First-principles data

DFT-PBEsol predicts that Li₆RhH₈ [Fm3̄m] has a net spin moment of 0.00 μB/atom.
Boltzmann equation in PET-MAD, on a structure that the potential relaxed and DFT didn't gives strontium germanate [Pm3̄m] (temperature: 300, grain: 20) an orientationally averaged lattice thermal conductivity κ_lat with grain-boundary scattering (d = 20 nm, T = 300 K, ML potential, BTE) of 6.30 W/m·K.
DFT-r2SCAN gives GaBO3 [P21] a r2SCAN-calculated ε_inf of 3.02.
GW (G0W0@r²SCAN) gives CsSbSe₄ [P1̄] (start: r²SCAN) a calculated band-gap energy of 2.03 eV.
DFT-r2SCAN gives the (010) surface of CrB-type YGe [Cmcm] a surface formation energy of 1.02 J/m².
r²SCAN+rVV10 predicts that the (100) surface of LiHgAsS4 [I-4] has a surface formation energy of 0.35 J/m².
DFT-r2SCAN gives Cs₃BaBiZrTe₃ [P2₁/c] a V/N of 51.1 A^3/atom.
DFT-r2SCAN gives Zr5Al3C [P63/mcm] an intermediate-to-maximum principal plasma frequency ratio of 0.39, a flat-surface solar absorptance of 44 %, a T_vis (daylight, 10 nm thick film) of 24 %, a −ε′/ε″ (633 nm) of 0.05, a reflectance at 633 nm of 54 % and a 633 nm reflectivity contrast between light polarizations of 6 points.
r²SCAN+rVV10 gives LiSc₂HfO₂N₂ [R3̄m] an optical transmission window width above the lowest-energy plasmon of 1.06 eV, a hyperbolic window width ΔE of 1.20 eV, a CIELAB chroma C*ab of 34, a lightness in CIE L*a*b* colour space of 68, an a* (CIE 1976 L*a*b*) of -1 and a CIE 1976 colour parameter b* of 34.
DFT-HSE06 predicts that Ag2NiGa2Te5 [C2] has a heat of formation of -0.36 eV per atom.
DFT-r2SCAN predicts that Nb₁₃Ge₃ [Fm3̄] has a ρ of 8.54 g/cm³, an E_hull (compound itself excluded from the hull) of 1 meV/atom, a cohesive energy of 6.24 eV per atom and a density of states at the Fermi level of 0.89 per eV per atom.
r²SCAN+rVV10 gives HgZn₂Al₂ [Immm] a heat of formation of 0.10 eV per atom.
DFT-r2SCAN gives BaTeF [P2₁/c] a heat of formation of -2.69 eV per atom.
r²SCAN+rVV10 predicts that MgGe3Te4 [Cm] has a calculated band-gap energy of 0.39 eV.
DFT-r2SCAN gives LaInBi₂ [P2₁/m] a heat of formation of -0.69 eV per atom.
G0W0@r²SCAN gives Y2MgAu6 [I4/mmm] (start: r²SCAN) a τe at 2 eV (G₀W₀) of 10.6 fs, an inelastic mean free path (IMFP) of 2 eV electrons from G₀W₀ of 4.8 nm, a G0W0 hole lifetime at 2 eV of 11.1 fs, an inelastic scattering length of holes at 2 eV in the G0W0 approximation of 6.5 nm and an inelastic mean free path (IMFP) of 5 eV electrons from G₀W₀ of 1.0 nm.
DFT-r2SCAN predicts that LiY₃S₄ [Pm3̄m] has a bulk modulus of 88 GPa.
G0W0@PBEsol predicts that D03 TaW₃ (start: PBEsol) has a τe at 2 eV (G₀W₀, PBEsol starting point) of 18.7 fs, an inelastic mean free path λ for electrons at 2 eV from one-shot GW with a PBEsol starting point of 13.2 nm, a quasihole lifetime at 2 eV from one-shot GW on top of PBEsol of 10.1 fs, a hole inelastic mean free path at 2 eV (G0W0 on top of PBEsol) of 4.3 nm and an inelastic mean free path λ for electrons at 5 eV from one-shot GW with a PBEsol starting point of 1.5 nm.
DFT-r2SCAN predicts that the (110) surface of VF2 [Pbcn] has a surface formation energy of 0.77 J/m².
DFT-r2SCAN gives sulvanite-type copper tantalum telluride a modulus of rigidity of 23 GPa and an E-modulus of 56 GPa.
DFT-HSE06 predicts that Lu2AlO3(PO4) [Cm] has a V/N of 12.9 A^3/atom.
AMSET without the carriers' screening of phonons (r²SCAN's bands fitted to HSE06's, with spin-orbit coupling) predicts that scheelite-type bismuth arsenate (temperature: 900, bands: hse06, carriers: electrons, doping: 19) has an AMSET electron drift mobility at T = 900 K of 2 cm² V⁻¹ s⁻¹, a μe (AMSET, 900 K, second-best axis) of 2 cm² V⁻¹ s⁻¹, a POP share of the total electron scattering rate at 900 K (pure crystal) of 95 %, an electron POP scattering rate at 900 K (undoped crystal) of 769.7 per ps, a μe (n = 10¹⁹ cm⁻³, 900 K, AMSET) of 2 cm² V⁻¹ s⁻¹ and an AMSET n-type conductivity at 900 K for n = 10¹⁹ cm⁻³ of 3 S/cm.
r²SCAN+rVV10 predicts that a (102)-oriented surface of Zn₂SnSiAs₄ [I4̄2m] has a surface formation energy of 0.84 J/m².
r²SCAN+rVV10 predicts that NaSr₂SbS₄ [Cm] has a modulus of rigidity of 21 GPa and an E-modulus of 54 GPa.
phonons at Γ and the response to a field (r²SCAN) predicts that LiMg₂InSb₄ [Pc] (temperature: 600, bands: hse06, carriers: holes, doping: 19) has an AMSET input static dielectric constant ε0 of 20.6 and an effective polar-optical-phonon (POP) energy of 17 meV.
r²SCAN+rVV10 gives ZnN₂O₂F₄ [P2₁/c] a V/N of 11.7 A^3/atom.
HSE06+D3 gives Li3AgH4 [Pmn21] a net spin moment of 0.00 μB/atom.
r²SCAN+rVV10 gives a (101)-oriented surface of Zn₂SnP₂Te [I4̄m2] a surface formation energy of 0.80 J/m².
r²SCAN+rVV10 predicts that KCu₂VTe₄ [Ama2] has a heat of formation of -0.48 eV per atom.
DFT-r2SCAN predicts that TiMoC₂ [I4₁/amd] has a bulk modulus of 312 GPa.
r²SCAN+D4 predicts that Sc₂TiN₂ [P3̄m1] has a calculated band-gap energy of 0.00 eV.
DFT-r2SCAN predicts that Sc4NbV3Ir8Sb8 [P-4] has a modulus of rigidity of 69 GPa and an E-modulus of 182 GPa.